DFT results

Within LAK on r2SCAN geometries, a Ga atom (bonded to 5 O; 3.47 Å from the defect) at an O vacancy holding two H (charge +2; as one H on metal and a hydroxyl; the missing O was bonded to 2 In, 1 Ga and 1 Zn; nearest metals Ga at 1.9 Å, Zn at 2.1 Å, In at 2.3 Å, In at 2.5 Å and Zn at 3.3 Å) in amorphous InGaZnO4 cooled from the melt at 3 K/ps (remark: such values missed their lab check; a learned potential made the glass) is found to have a C_Q(⁷¹Ga) of 13.0 MHz.
an isolated neutral K–Ga atom pair (lowest electronic state found, unrestricted calculation) was studied in scalar-relativistic ωB97M-V (remark: unlike r2SCAN's), where its difference between the numbers of majority- and minority-spin electrons at 0.3 Å equals 0.00.
Within transition-state theory on optB88-vdW//r2SCAN+rVV10, tetrakis(dimethylamido)hafnium adsorbed on a full inhibitor layer of butylphosphonic acid (bound by BuPO3H2 → PC4H10O3* + H*; 3.8 per nm²) on bare (001) face of TiSi2 in the C54 structure (Strukturbericht notation) (lateral cell area: 1.57 nm²) (remark: not checked against measurements; the slab has a lower form; with estimated vibrations) is found to have an activation energy of non-dissociative desorption at 250 °C (Arrhenius) of 1.03 eV, a log10 k_des (k_des in s⁻¹) for desorption of the intact molecule at 150 °C of 6.8, a log10 k_des (k_des in s⁻¹) for desorption of the intact molecule at 250 °C of 9.2 and a log10 k_des (k_des in s⁻¹) for desorption of the intact molecule at 350 °C of 10.8.
Ge on Al's site in zinc-blende AlP [F-43m] (with the pure elements as reservoirs) was studied in rev-vdW-DF2 with HSE06 band edges (remark: not checked against measurements), where its formation energy (EF = Eg/2) equals 1.28 eV and its favored charge state for the Fermi level at the gap center equals 1 e.
the reaction of adsorbed Nb(CH3)2 with adsorbed H to form adsorbed Nb(CH3) and adsorbed CH4 on the Si-terminated (10-12) facet of NbSi2 was studied in harmonic transition-state theory on RPBE//rev-vdW-DF2 (remark: a bond is so stretched that an adsorbate may be little more than its pieces; the surface itself rearranges; the saddle is only one stage's, and another may be higher; the path may not begin at the reactant's pose; DFT didn't follow the whole path), where its base-10 logarithm of the per-site forward rate constant in s⁻¹ at 200 °C and unit coverages equals 3.2, its base-10 logarithm of the per-site forward rate constant in s⁻¹ at 300 °C and unit coverages equals 4.9 and its base-10 logarithm of the per-site forward rate constant in s⁻¹ at 400 °C and unit coverages equals 6.2.
Within r2SCAN on PBEsol geometries, randomly distributed H interstitials in tetragonal MoSi2 (moly disilicide) [I4/mmm, No. 139] (defect-to-lattice-site ratio 12.2:100) is found to have a Fermi-level DOS per atom of 0.23 states/(eV atom).
Within PBE0-D3(BJ), the gas-phase reaction BCl2(NHiPr) → BHCl2 + HN=CMe2 is found to have an absolute wavenumber of the transition state's imaginary normal mode of 366 cm⁻¹, a C-H distance of the breaking bond at the TS of 1.821 angstrom, a B-N distance of the breaking bond at the TS of 1.594 angstrom and a B-H distance of the forming bond at the TS of 1.254 angstrom.
the surface reaction CH3NH* → CH2NH* + H* on the Al-terminated γ-TiAl(110) surface was studied in r2SCAN+rVV10//rev-vdW-DF2 (remark: not checked against measurements; the slab's lower magnetic state isn't used), where its ΔE of reaction with adsorbates at infinite separation equals 0.26 eV.
Within transition-state theory on RPBE//r2SCAN+rVV10, the ligand transfer F* + SiHCl(CH3)2 → Cl* + SiHF(CH3)2, which hands Cl to a top Al atom (originally bonded to 5 F) on amorphous AlF3 (lateral cell area of 1.39 nm²) (remark: r2SCAN+rVV10 missed its lab check on barriers; a higher saddle may lie on the way; one site of one small amorphous model; the barrier may be largely the molecule's release from another site) is found to have a log10 of the reaction rate per free site (s⁻¹) from the gas at 1 Torr and 150 °C of -11.8, a log10 of the reaction rate per free site (s⁻¹) from the gas at 1 Torr and 250 °C of -9.5, a log10 of the reaction rate per free site (s⁻¹) from the gas at 1 Torr and 350 °C of -7.9, a log10 k (k in s⁻¹) at 150 °C, starting from the adsorbed state of -1.1, a log10 k (k in s⁻¹) at 250 °C, starting from the adsorbed state of 1.5 and a log10 k (k in s⁻¹) at 350 °C, starting from the adsorbed state of 3.2.
the gas-phase protolysis SiHCl3 + N2H4 → SiCl3NHNH2 + H2 was studied in transition-state theory with Eckart tunneling on CCSD(T)//ωB97X-D3(BJ) (remark: the same calculation in ωB97M-V missed its lab check on rates), where its common logarithm of the high-pressure limiting rate coefficient in cm³ molecule⁻¹ s⁻¹ at 100 °C equals -34.0, its common logarithm of the high-pressure limiting rate coefficient in cm³ molecule⁻¹ s⁻¹ at 200 °C equals -30.0, its common logarithm of the high-pressure limiting rate coefficient in cm³ molecule⁻¹ s⁻¹ at 300 °C equals -27.3 and its common logarithm of the high-pressure limiting rate coefficient in cm³ molecule⁻¹ s⁻¹ at 400 °C equals -25.3.
gaseous Ga(C5Me5)⁺ (doublet, cation of: (pentamethylcyclopentadienyl)gallium) was studied in ωB97X-D3(BJ) (remark: a structure keeps a stray imaginary mode), where its net atomic charge of gallium in the Hirshfeld scheme equals 0.46 e, its Hirshfeld charge on the pentamethylcyclopentadienyl ligand equals 0.54 e, its Ga Hirshfeld spin population equals 0.08 and its Hirshfeld spin population on the pentamethylcyclopentadienyl ligand equals 0.93.
Within r2SCAN+rVV10//rev-vdW-DF2, the reaction CH2CH2OH* → CHCH2OH* + H* on Co(0001) (remark: the same calculation in rev-vdW-DF2 missed its lab check) is found to have a barrier height from the adsorbed reactant to the transition state of 0.59 eV.
Within DFT (r2SCAN), bcc Mo(211) roughened by a half-monolayer strip of its own atoms between two straight steps (step-to-step spacing L ≈ 13.4 Å, 73 Å² periodic surface cell) (remark: not checked against measurements) is found to have a k∥-conserving fraction of electron reflection of 0.57 and an electron band-switching probability on reflection of 0.22.
An O atom (bonded to 3 In and 1 Zn; 3.82 Å from the defect) at interstitial H (charge +1; as a hydroxyl; nearest metals In at 2.3 Å, Zn at 2.5 Å, In at 2.6 Å, In at 2.6 Å and In at 2.9 Å) in non-crystalline In-Zn oxide of metal composition In:Zn = 1:1 was studied in LAK on r2SCAN geometries (remark: such values missed their lab check; a learned potential made the glass), where its C_Q (e²qQ/h) of ¹⁷O equals 2.11 MHz.
Within DFT (r2SCAN), an O atom (bonded to 1 In and 2 Ga; 3.06 Å from the defect) at an O vacancy holding one H (charge +1; as H on metal; the missing O was bonded to 1 In, 2 Ga and 1 Zn; nearest metals Zn at 1.9 Å, In at 2.0 Å, Ga at 2.4 Å, Ga at 2.9 Å and Ga at 3.2 Å) in amorphous multicomponent oxide with In, Ga and Zn cations in a mole ratio of 1:2:1 (remark: not checked against measurements; a learned potential made the glass; includes a lasting rearrangement of the glass; without the cell's charged background, about 0.2 eV higher per unit of positive charge; with the core hole its sign may differ) is found to have an initial-state ΔBE(O 1s) vs. the O mean in the defect-free film of 0.05 eV and a defect-induced initial-state shift in the O 1s binding energy of the same atom of 0.18 eV.
P at the F position in trigonal yttrium oxide fluoride was studied in DFT (r2SCAN), where its phosphorus Bader net charge at a total defect charge of +6 equals 3.86 e, its phosphorus Bader net charge at a total defect charge of +4 equals 2.30 e, its phosphorus Bader net charge at a total defect charge of +2 equals 0.84 e, its phosphorus Bader net charge at a total defect charge of 0 equals -0.50 e, its phosphorus Bader net charge at a total defect charge of -1 equals -1.17 e and its phosphorus Bader net charge at a total defect charge of -2 equals -1.64 e.
Within DFT (r2SCAN), interstitial C in a stack of amorphous SiO2 between Mo(110) electrodes with 1.8 more O per nm² (in the electrode's outer plane at interface 1, 8.9×10¹³ per cm²) (remark: one site in one model; includes a wider rearrangement of the stack; only its sign was checked against measurements) is found to have a shift in electron barrier height (positive if the EWF increases) of -0.10 eV.
Within r2SCAN+rVV10, HF/In2O3(111) (bixbyite phase, coverage 1.7 nm⁻², clean starting surface) (lateral cell area of 1.78 nm²) is found to have a Bader charge state (average net charge) of newly added F attached to 2 In of -0.79 e and a mean bonded F-In interatomic distance, added F attached to 2 In of 2.250 angstrom.
Within TASK on r2SCAN+rVV10 geometries, Mo-site-doped 2H-MoS2 (P63/mmc) with an atomic ratio V/(Mo + V) of 4.17% (7.7×10²⁰ cm⁻³) (bulk layered host at its undoped r2SCAN+rVV10 lattice constants, regularly spaced neutral dopants, without spin-orbit effects) (remark: not checked against measurements) is found to have a Fermi level position below the VBM in a rigid-band model of the undoped host with the same number of holes of 0.400 eV and a rigid-band DOS at EF of the host at the same p-type carrier concentration of 3.2e+21 per eV per cm³.
tetragonal (P42/nmc) HfO2:Al with Al at a cation-site fraction of 6.25% and compensating V_O at an O-site fraction of 1.56% (film constrained in plane to the (001) net of the polar phase, biaxially strained by +1%, own lowest-energy orientation, alloy modeled by one Hf30Al2O63 SQS) was studied in DFT (PBEsol) (remark: the same calculation in r2SCAN+rVV10 missed its lab check; the tetragonal cell is distorted, and is tetragonal only on average), where its energy relative to the polar orthorhombic Pca2_1 film equals 24.4 meV per formula unit.
Within r2SCAN-D4//ωB97X-D3(BJ), the gas-phase ion-pair formation e⁻ + TiCl3(OPh) → TiCl2(OPh)⁺ + Cl⁻ + e⁻ (remark: not checked against measurements; a ground state's spin is unsure) is found to have a thermochemical onset at 0 K of 8.38 eV.
Si–O bond cleavage in SiF3-OSi(OH)2F (a cluster model of SiO2) by H3PO4 in aqueous solution (1 M etchant, 3 more waters treated explicitly, associative channel) was studied in LC-ωPBE-D3(BJ)/SMD//B3LYP-D4 (remark: this method missed its lab check; the change with temperature is unreliable), where its log10 of the pseudo-first-order Eyring rate constant per bond in s⁻¹ at 80 °C and 1 mol/L etchant equals 5.8 and its log10 of the pseudo-first-order Eyring rate constant per bond in s⁻¹ at 160 °C and 1 mol/L etchant equals 4.9.
Within ωB97M-V//ωB97X-D3(BJ), gaseous AlH2(SiMe3) (name: dihydrido(trimethylsilyl)aluminium) (remark: not checked against measurements) is found to have a vertical ionization energy of 8.80 eV, an adiabatic ionization energy of 7.95 eV, an EA (vertical) of 0.32 eV, an AEA of 0.55 eV and a vertical detachment energy (VDE) of the anion of 1.10 eV.
one Sb atom on a free-standing trigonal-prismatic (1H) MoS2 monolayer missing two adjacent S atoms from its upper face (adsorbed from above) was studied in r2SCAN+rVV10 (remark: this method missed its lab check), where its vertical displacement from the sheet midplane, upward positive equals 2.07 angstrom.
Within ωB97M-V//ωB97X-D3(BJ), the gas-phase dissociative ionization e⁻ + TiCpBr3 → TiCpBr2⁺ + Br + 2 e⁻ (remark: not checked against measurements) is found to have a thermochemical onset at 0 K of 10.48 eV.
trisilylamine adsorbed on Ru(0001), with a quarter layer of O in hcp hollows (2×2) (molecular adsorption, coverage 0.99 nm⁻²) was studied in r2SCAN+rVV10 (remark: at best metastable, as a reacted form is lower in r2SCAN+rVV10), where its surface deformation energy equals 0.10 eV, its adsorbate contribution to the deformation energy equals 0.44 eV, its interaction energy of the strained adsorbate and surface in the distortion/interaction analysis equals -2.10 eV and its E_ads,nl (nonlocal dispersion part of the adsorption energy) equals -0.68 eV.
Within r2SCAN on PBEsol geometries, B randomly substituted for N in trigonal Ta2N (tantalum heminitride) [P-3m1, No. 164] (N-site fraction 9%, overall site fraction 3.0/100) is found to have an approximate relative contribution of tantalum to the PDOS at EF of 95 %, an approximate relative contribution of nitrogen to the PDOS at EF of 5 % and an approximate relative contribution of boron to the PDOS at EF of 0.0 %.
Within r2SCAN+rVV10, an adsorbed Cu monomer on Rh(111) stretched biaxially by 3% (remark: this method missed its lab check on metal adatoms; the slab's magnetism may be an artefact) is found to have an atomic adsorption energy with respect to the isolated atom (negative means binding) of -3.451 eV.
the NH* + O* → OH* + N* step on the Si-terminated (10-12) facet of TaSi2 was studied in harmonic transition-state theory on r2SCAN+rVV10//rev-vdW-DF2 (remark: the same calculation in rev-vdW-DF2 missed its lab check on barriers; the surface itself rearranges), where its base-10 logarithm of the per-site forward rate constant in s⁻¹ at 200 °C and unit coverages equals 1.0, its base-10 logarithm of the per-site forward rate constant in s⁻¹ at 300 °C and unit coverages equals 3.1, its base-10 logarithm of the per-site forward rate constant in s⁻¹ at 400 °C and unit coverages equals 4.6 and its 300 °C reverse rate constant per site at unit coverages, log10(k/s⁻¹) equals 10.9.
Within r2SCAN+rVV10, polar orthorhombic (Pca21) ZrO2 with Y on 12.5% of the cation sites and compensating vacancies on 3.12% of the O sites, with the dopants filling adjacent cation planes in turn, normal to the polar phase's b axis (stress-free, Zr28Y4O62 cell) (remark: the polar phase is strongly distorted) is found to have a V/N_cation of 34.46 Å^3 and a mean polar displacement of the anions from their fluorite sites of 0.179 angstrom.
N interstitial inside the layer of free-standing monolayer 2H-MoSe2 was studied in r2SCAN+rVV10 (remark: the same atoms are lower as another defect; such values missed their lab check), where its charge-state transition level (1+/0) referenced to the VBM equals 0.14 eV, its charge-state transition level (1+/0) under the CBM equals 1.43 eV, its ε(+1/0) vs. vacuum equals -5.44 eV, its charge-state transition level (0/1-) referenced to the VBM equals 1.80 eV, its charge-state transition level (0/1-) under the CBM equals -0.23 eV and its ε(0/-1) vs. vacuum equals -3.78 eV.
Within DFT (r2SCAN), a Zn atom (bonded to 4 O; 3.25 Å from the defect) at interstitial H (charge +1; as a hydroxyl; nearest metals Zn at 2.3 Å, Zn at 2.4 Å, Zn at 2.5 Å, Zn at 2.8 Å and Zn at 3.2 Å) in non-crystalline Ga-Zn oxide of metal composition Ga:Zn = 1:1 (remark: not checked against measurements; a learned potential made the glass; without the cell's charged background, about 0.2 eV higher per unit of positive charge; with the core hole its sign may differ) is found to have an initial-state ΔBE(Zn 1s) vs. the Zn mean in the defect-free film of -0.58 eV and a defect-induced initial-state shift in the Zn 1s binding energy of the same atom of 0.16 eV.